First-principles data

| Compound | Symmetry | Case | Method | Remark | Substitutional energy [eV] |
|---|---|---|---|---|---|
| BaMg2Ge2 | I4/mmm | Li_Mg defect, substitution level 1/10 | r2SCAN | - | -0.12 |
| Y6PdNi | Pmc21 | Ti_Y defect (site 2 of 4), substitution level 1/24 | PBEsol | doubtful | 1.12 |
| ordered Ga0.6Al0.4P0.2As0.8 | P1 | Ge_As defect (site 4 of 4), substitution level 1/12 | LDA | doubtful: it includes the strain energy of another functional's geometry | 1.27 |
| RbKPtTe2 | Imm2 | Na_Rb defect, substitution level 1/8 | mBEEF | doubtful: it includes the strain energy of another functional's geometry | 0.59 |
| SnPtS2Te2 | P3m1 | Cl substituting for S (site 1 of 2), 1 in 8 | LDA | doubtful: it includes the strain energy of another functional's geometry | -0.54 |
| YInV2O8 | I-4m2 | Ta substituting for V (site 2 of 2), 1 in 6 | r2SCAN | - | -0.59 |
| α-tellurium dioxide | P41212 | Cr_Te defect, substitution level 1/8 | r2SCAN | doubtful: the cell isn't fully relaxed | -1.75 |
| Ca3SiO | Imma | Zr_Ca defect (10-fold site), substitution level 1/18 | r2SCAN+D3(BJ) | doubtful: it includes the strain energy of another functional's geometry | 1.82 |
| MgAl2O4 | I41/amd | Pd substituting for Mg, 1 in 4 | vdW-DF-cx | doubtful: it includes the strain energy of another functional's geometry | 7.28 |
| AgAl4 | C2/m | Si substituting for Al, 1 in 24 | PBEsol | - | 0.44 |
| Mg3Zn3S4Te2 | P3m1 | Se substituting for S (site 2 of 4), 1 in 12 | HSE06 | doubtful: it includes the strain energy of another functional's geometry | -0.01 |
| Mg5Pd4Ni | P4/mmm | Fe_Pd defect (next to 8 Mg, 1 Ni and 5 Pd), substitution level 1/16 | PBEsol | - | 2.58 |
| Nb2In | I4/mmm | Ta substituting for Nb, 1 in 18 | TM | doubtful: it includes the strain energy of another functional's geometry | 0.16 |
| La2Pt4AlSi3 | C222 | Ge_Si defect (4-fold site), substitution level 1/9 | HSE06 | - | 0.18 |
| GaAlAs2 | P-3m1 | Si substituting for Ga, 1 in 9 | HSE06 | doubtful: it includes the strain energy of another functional's geometry | 0.54 |
| In3AlSb4 | I-42m | Ga substituting for In (site 2 of 2), 1 in 12 | N12 | doubtful: it includes the strain energy of another functional's geometry | -0.13 |
| manganese antimony telluride | P-1 | In_Mn defect (site 2 of 2), substitution level 1/4 | MACE-MPA-0 (machine-learned potential) | not the ground state | -0.20 |
| Ca2GeS4 | P21 | Se substituting for S (site 3 of 4), 1 in 16 | MACE-MPA-0 (machine-learned potential) | - | 0.19 |
| D022 NbPd3 | - | Al_Pd defect (site 2 of 2), substitution level 1/27 | PET-MAD-S 1.6 (machine-learned potential) | - | 0.00 |
| IrCuAl2 | Cmme | Zn_Al defect (14-fold site), substitution level 1/24 | r2SCAN+SOC | doubtful: it includes the strain energy of another functional's geometry | 0.55 |
| chalcopyrite zinc tin phosphide | - | Ag_Zn defect, substitution level 1/8 | PBEsol | - | 1.30 |
| Sn2SiGe3 | Pmm2 | P substituting for Ge (next to 2 Ge and 2 Si), 1 in 12 | HSE06 | doubtful: it includes the strain energy of another functional's geometry | 0.60 |
| BaRh2SnAs | I4mm | Zn_As defect, substitution level 1/5 | r2SCAN+SOC | doubtful: it includes the strain energy of another functional's geometry | 1.34 |
| Ga3As2Sb | P31m | Te substituting for As (site 2 of 2), 1 in 12 | r2SCAN+SOC | doubtful: it includes the strain energy of another functional's geometry | 0.73 |
| ordered inverse spinel zinc orthotitanate | - | Si_Zn defect (6-fold site), substitution level 1/8 | PBEsol | - | -1.17 |
| Y5ScN6 | C2/m | Si_N defect (site 2 of 2), substitution level 1/24 | HSE06 | - | 6.25 |
| pyrite-type palladium pernitride | - | Sc_Pd defect, substitution level 1/8 | LAK | doubtful: it includes the strain energy of another functional's geometry | -2.91 |
| RhCu3Al6 | P3m1 | Sn_Al defect (site 1 of 6), substitution level 1/18 | HSE06 | - | 0.83 |
| TiAl3-type Pd3In | I4/mmm | Ge substituting for In, 1 in 8 | PET-MAD-S 1.6 (machine-learned potential) | - | 0.58 |
| CaPd2Ga3 | P6/mmm | Ta_Ca defect, substitution level 1/6 | r2SCAN | - | 2.85 |
| Hf3Mn2Ir | P4/mmm | Cr_Mn defect, substitution level 1/8 | r2SCAN | - | 0.11 |
| SrZnBiF | P4/nmm | Se_Bi defect, substitution level 1/8 | PBEsol | doubtful | -0.93 |